Simulation summary

Q: What does r2SCAN give for Ca2HfO4 [Pbam]?
A: The hole mass (harmonic mean over directions) is 1.534 m_e.

Q: What does PBEsol give for tetragonal ZrTi2N3 [#139] ((001) in-plane biaxial strain of +2%)?
A: The strain normal to the (001) plane is -0.806 %.

Q: What does SCAN give for Ir?
A: The density of states within about 0.2 eV of the Fermi level is 0.765 states/eV per atom and the mean Fermi velocity is 8.773 10⁵ m/s.

Task: estimate the PBEsol result for monoclinic VCrB7C [#6].
Answer: energy of formation -0.2 eV/atom

Q: What does HSE06 give for a two-dimensional (2D) nanosheet of As2Te3 (+0.75% uniaxial strain along the shortest lattice vector)?
A: The electron affinity is 4.0 eV.

Task: estimate the PBEsol result for monoclinic In2GeSiO7 [#8].
Answer: static permittivity 11

Task: estimate the PET-OMat-S (machine-learned potential) result for hexagonal TaCr5N6 [#187] (remark: without LO-TO splitting).
Answer: top optical phonon 655 cm-1

Q: What does r2SCAN give for monoclinic PtPd3Si4 [#6]?
A: The density of states within about 0.2 eV of the Fermi level is 0.267 states/eV per atom.